a-InZnO (In:Zn = 5:1), O atom (bonded to 4 In; 2.99 Å from the defect) at an O vacancy (charge +2; the missing O was bonded to 3 In; nearest metals In at 2.2 Å, In at 2.4 Å, In at 2.7 Å, Zn at 2.9 Å and In at 3.4 Å)
functional: HSE06 on r²SCAN geometries
remark: such values missed their lab check; a learned potential made the glass
C_Q(¹⁷O): 1.78 MHz

a-InZnO (In:Zn = 1:2), O atom (bonded to 1 In and 3 Zn; 3.95 Å from the defect) at interstitial H (charge +1; as a hydroxyl; nearest metals Zn at 2.5 Å, In at 2.6 Å, Zn at 2.6 Å, Zn at 2.6 Å and In at 3.0 Å)
functional: r²SCAN
remark: such values missed their lab check; a learned potential made the glass; includes a lasting rearrangement of the glass
C_Q(¹⁷O): 2.66 MHz
η (EFG): 0.75

a-InGaO (In:Ga = 1:5), O atom (bonded to 3 Ga; 2.73 Å from the defect) at an O vacancy with one H 4.1 Å away (charge +1; as H on metal; the missing O was bonded to 3 Ga; the metals nearest to the vacant site are Ga at 2.2 Å, Ga at 2.6 Å, Ga at 2.9 Å, Ga at 3.1 Å and Ga at 3.1 Å)
functional: HSE06 on r²SCAN geometries
remark: such values missed their lab check; a learned potential made the glass
C_Q(¹⁷O): 7.00 MHz

amorphous In-Ga oxide (In:Ga = 1:2), O atom (bonded to 3 Ga; 3.78 Å from the defect) at an O vacancy holding one H (charge -1; as H on metal; the missing O was bonded to 3 Ga; nearest metals Ga at 1.6 Å, In at 2.2 Å, Ga at 2.3 Å, Ga at 2.9 Å and Ga at 3.4 Å)
functional: HSE06 on r²SCAN geometries
remark: such values missed their lab check; a learned potential made the glass; metals trap two of the electrons, and in HSE06 such forms are almost never as stable as charge +1
C_Q(¹⁷O): 6.02 MHz

a-GaZnO (Ga:Zn = 2:1), O atom (bonded to 2 Ga and 1 Zn; 2.86 Å from the defect) at interstitial H (charge +1; as a hydroxyl; nearest metals Zn at 2.4 Å, Ga at 2.4 Å, Ga at 2.6 Å, Zn at 2.6 Å and Ga at 2.8 Å)
functional: LAK on r²SCAN geometries
remark: such values missed their lab check; a learned potential made the glass; includes a lasting rearrangement of the glass
C_Q(¹⁷O): 5.05 MHz

amorphous multicomponent oxide with In, Ga and Zn cations in a mole ratio of 10:1:1, O atom (bonded to 4 In; 2.81 Å from the defect) at an O vacancy holding one H (charge +1; as H on metal; the missing O was bonded to 2 In and 1 Ga; nearest metals In at 1.8 Å, In at 2.2 Å, Ga at 2.8 Å, In at 3.2 Å and In at 3.6 Å)
functional: LAK on r²SCAN geometries
remark: such values missed their lab check; a learned potential made the glass
C_Q(¹⁷O): 2.71 MHz

amorphous multicomponent oxide with In, Ga and Zn cations in a mole ratio of 1:3:2, O atom (bonded to 1 In and 2 Ga; 2.95 Å from the defect) at an O vacancy holding one H (charge +1; as H on metal; the missing O was bonded to 2 Ga and 1 Zn; nearest metals Ga at 1.8 Å, Zn at 2.0 Å, Ga at 2.8 Å, Zn at 3.3 Å and Ga at 3.5 Å)
functional: r²SCAN
remark: such values missed their lab check; a learned potential made the glass; includes a lasting rearrangement of the glass
C_Q(¹⁷O): 5.34 MHz
η (EFG): 0.25

amorphous In-Ga oxide (In:Ga = 1:1), O atom (bonded to 1 In and 2 Ga at 1.88 to 2.27 Å), defect-free, quenched sample 7
functional: LAK on r²SCAN geometries
remark: such values missed their lab check; a learned potential made the glass
C_Q(¹⁷O): 6.29 MHz

amorphous multicomponent oxide with In, Ga and Zn cations in a mole ratio of 1:3:6, O atom (bonded to 4 Zn at 1.94 to 2.02 Å), quenched structure 7, no defects
functional: LAK on r²SCAN geometries
remark: such values missed their lab check; a learned potential made the glass
C_Q(¹⁷O): 2.16 MHz

a-GaZnO (Ga:Zn = 1:5), O atom (bonded to 1 Ga and 3 Zn; 2.89 Å from the defect) at interstitial H (charge -1; as H on metal; nearest metals Zn at 1.6 Å, Zn at 1.7 Å, Zn at 2.5 Å, Zn at 3.0 Å and Ga at 3.0 Å)
functional: LAK on r²SCAN geometries
remark: such values missed their lab check; a learned potential made the glass; usually not the lowest form at this charge; includes a lasting rearrangement of the glass
C_Q(¹⁷O): 3.62 MHz

amorphous multicomponent oxide with In, Ga and Zn cations in a mole ratio of 3:1:2, O atom (bonded to 4 In; 3.64 Å from the defect) at an O vacancy holding two H (charge +2; as one H on metal and a hydroxyl; the missing O was bonded to 1 In and 2 Zn; nearest metals Zn at 1.9 Å, Zn at 2.0 Å, In at 2.1 Å, In at 3.3 Å and Ga at 3.4 Å)
functional: LAK on r²SCAN geometries
remark: such values missed their lab check; a learned potential made the glass
C_Q(¹⁷O): 2.79 MHz

a-InZnO (In:Zn = 2:1), O atom (bonded to 4 Zn at 1.91 to 2.29 Å), quenched structure 8, no defects
functional: LAK on r²SCAN geometries
remark: such values missed their lab check; a learned potential made the glass
C_Q(¹⁷O): 1.58 MHz

a-InGaO (In:Ga = 2:1), O atom (bonded to 2 In and 1 Ga at 1.79 to 2.13 Å), quenched structure 3, no defects
functional: r²SCAN with semicore states
remark: such values missed their lab check; a learned potential made the glass
C_Q(¹⁷O): 5.10 MHz

amorphous multicomponent oxide with In, Ga and Zn cations in a mole ratio of 3:2:1, O atom (bonded to 1 In and 2 Ga; 2.99 Å from the defect) at interstitial H (charge -1; as a hydroxyl; nearest metals Ga at 2.5 Å, In at 2.7 Å, In at 2.9 Å, In at 2.9 Å and In at 3.0 Å)
functional: r²SCAN
remark: such values missed their lab check; a learned potential made the glass; it may ionize in a larger cell; metals trap two of the electrons, and in HSE06 such forms are almost never as stable as charge +1; includes a lasting rearrangement of the glass
C_Q(¹⁷O): 4.01 MHz
η (EFG): 0.15

amorphous In-Ga-Zn oxide (In:Ga:Zn = 1:4:1), O atom (bonded to 1 In, 1 Ga and 1 Zn; 3.23 Å from the defect) at interstitial H (charge -1; as H on metal; nearest metals Ga at 1.6 Å, Ga at 1.6 Å, Ga at 2.5 Å, Ga at 3.1 Å and Ga at 3.3 Å)
functional: HSE06 on r²SCAN geometries
remark: such values missed their lab check; a learned potential made the glass; usually not the lowest form at this charge; includes a lasting rearrangement of the glass; the sign means little, as η is near 1
C_Q(¹⁷O): 4.22 MHz

a-InGaO (In:Ga = 3:1), O atom (bonded to 4 In; 3.83 Å from the defect) at interstitial H (charge +1; as a hydroxyl; nearest metals In at 2.5 Å, In at 2.7 Å, In at 2.9 Å, In at 3.0 Å and In at 3.1 Å)
functional: HSE06 on r²SCAN geometries
remark: such values missed their lab check; a learned potential made the glass
C_Q(¹⁷O): -1.45 MHz

amorphous Ga-Zn oxide (Ga:Zn = 1:1), O atom (bonded to 1 Ga and 3 Zn; 2.72 Å from the defect) at an O vacancy holding two H (charge 0; as two H on metals; the missing O was bonded to 2 Ga and 1 Zn; nearest metals Ga at 1.7 Å, Ga at 2.0 Å, Zn at 2.4 Å, Zn at 3.0 Å and Zn at 3.3 Å)
functional: LAK on r²SCAN geometries
remark: such values missed their lab check; a learned potential made the glass
C_Q(¹⁷O): 2.33 MHz

amorphous Ga2O3, O atom (bonded to 3 Ga; 3.03 Å from the defect) at interstitial H (charge -1; as a hydroxyl; nearest metals Ga at 2.4 Å, Ga at 2.4 Å, Ga at 2.9 Å, Ga at 3.3 Å and Ga at 3.4 Å)
functional: r²SCAN
remark: such values missed their lab check; a learned potential made the glass; metals trap two of the electrons; includes a lasting rearrangement of the glass
C_Q(¹⁷O): 6.11 MHz
η (EFG): 0.48

amorphous multicomponent oxide with In, Ga and Zn cations in a mole ratio of 5:1:6, O atom (bonded to 4 Zn; 3.33 Å from the defect) at an O vacancy (charge +2; the missing O was bonded to 1 In and 3 Zn; nearest metals Zn at 2.2 Å, In at 2.3 Å, Zn at 2.3 Å, Zn at 2.9 Å and Zn at 3.7 Å)
functional: LAK on r²SCAN geometries
remark: such values missed their lab check; a learned potential made the glass; includes a lasting rearrangement of the glass; the sign means little, as η is near 1
C_Q(¹⁷O): -1.53 MHz

amorphous In-Ga-Zn oxide (In:Ga:Zn = 2:3:1), O atom (of a hydroxyl; neighbours In at 2.09 Å (which has 6 O), Ga at 2.15 Å (5 O), In at 2.29 Å (6 O); H at 0.978 Å; 0.98 Å from the defect) at interstitial H (charge +1; as a hydroxyl; nearest metals Ga at 2.5 Å, In at 2.6 Å, Ga at 2.7 Å, In at 2.9 Å and Ga at 2.9 Å)
functional: LAK on r²SCAN geometries
remark: such values missed their lab check; a learned potential made the glass
C_Q(¹⁷O): -6.36 MHz
η (EFG): 0.25

a-InZnO (In:Zn = 1:1), O atom (bonded to 3 In at 2.12 to 2.16 Å), quenched structure 7, no defects
functional: r²SCAN with semicore states
remark: such values missed their lab check; a learned potential made the glass
C_Q(¹⁷O): 4.60 MHz

amorphous multicomponent oxide with In, Ga and Zn cations in a mole ratio of 2:1:3, O atom (bonded to 2 Ga and 1 Zn; 3.93 Å from the defect) at interstitial H (charge -1; as H on metal; nearest metals Zn at 1.7 Å, Zn at 1.9 Å, Zn at 2.5 Å, Zn at 2.8 Å and Zn at 3.1 Å)
functional: HSE06 on r²SCAN geometries
remark: such values missed their lab check; a learned potential made the glass; usually not the lowest form at this charge; includes a lasting rearrangement of the glass
C_Q(¹⁷O): 5.05 MHz

amorphous In-Ga-Zn oxide (In:Ga:Zn = 2:1:2), O atom (bonded to 2 Ga and 2 Zn; 2.93 Å from the defect) at an O vacancy with one H 2.2 Å away (charge -1; as H on metal; the missing O was bonded to 3 In and 1 Ga; the metals nearest to the vacant site are Ga at 1.6 Å, In at 2.2 Å, In at 2.5 Å, In at 2.5 Å and Ga at 3.4 Å)
functional: LAK on r²SCAN geometries
remark: such values missed their lab check; a learned potential made the glass; it may ionize in a larger cell; metals trap two of the electrons, and in HSE06 such forms are almost never as stable as charge +1
C_Q(¹⁷O): 2.59 MHz

amorphous Ga-Zn oxide (Ga:Zn = 5:1), O atom (bonded to 3 Ga; 3.55 Å from the defect) at an O vacancy (charge +2; the missing O was bonded to 3 Ga; nearest metals Ga at 2.2 Å, Ga at 2.3 Å, Ga at 2.4 Å, Ga at 2.9 Å and Ga at 3.3 Å)
functional: r²SCAN
remark: such values missed their lab check; a learned potential made the glass
C_Q(¹⁷O): 6.38 MHz
η (EFG): 0.27

amorphous In2O3, O atom (bonded to 3 In at 2.06 to 2.09 Å), defect-free, quenched sample 6
functional: r²SCAN with semicore states
remark: such values missed their lab check; a learned potential made the glass
C_Q(¹⁷O): 5.62 MHz

a-GaZnO (Ga:Zn = 1:2), O atom (bonded to 1 Ga and 3 Zn; to 1 Ga and 2 Zn without the defect; 2.71 Å from the defect) at an O vacancy (charge 0; the missing O was bonded to 4 Zn; nearest metals Zn at 1.5 Å, Zn at 1.6 Å, Zn at 1.9 Å, Zn at 2.2 Å and Zn at 3.1 Å)
functional: r²SCAN
remark: such values missed their lab check; a learned potential made the glass
C_Q(¹⁷O): -3.37 MHz
η (EFG): 0.74

a-InZnO (In:Zn = 1:3), O atom (bonded to 2 In and 2 Zn; 2.71 Å from the defect) at an O vacancy holding one H (charge +1; as H on metal; the missing O was bonded to 1 In and 3 Zn; nearest metals In at 1.8 Å, Zn at 2.1 Å, Zn at 2.2 Å, Zn at 2.2 Å and In at 3.3 Å)
functional: LAK on r²SCAN geometries
remark: such values missed their lab check; a learned potential made the glass
C_Q(¹⁷O): -2.10 MHz

amorphous In-Ga-Zn oxide (In:Ga:Zn = 3:1:1), O atom (bonded to 2 Ga and 1 Zn; 2.70 Å from the defect) at interstitial H (charge -1; as a hydroxyl; nearest metals Ga at 2.4 Å, Ga at 2.4 Å, In at 3.0 Å, In at 3.0 Å and Zn at 3.3 Å)
functional: LAK on r²SCAN geometries
remark: such values missed their lab check; a learned potential made the glass; metals trap two of the electrons, and in HSE06 such forms are almost never as stable as charge +1; includes a lasting rearrangement of the glass
C_Q(¹⁷O): 5.39 MHz

amorphous In-Ga-Zn oxide (In:Ga:Zn = 4:1:1), O atom (bonded to 1 In and 2 Ga; to 2 In and 2 Ga without the defect; 3.04 Å from the defect) at an O vacancy holding two H (charge 0; as two H on metals; the missing O was bonded to 3 In and 1 Zn; nearest metals In at 2.2 Å, Zn at 2.2 Å, In at 2.3 Å, In at 2.5 Å and Ga at 3.2 Å)
functional: HSE06 on r²SCAN geometries
remark: such values missed their lab check; a learned potential made the glass
C_Q(¹⁷O): 5.40 MHz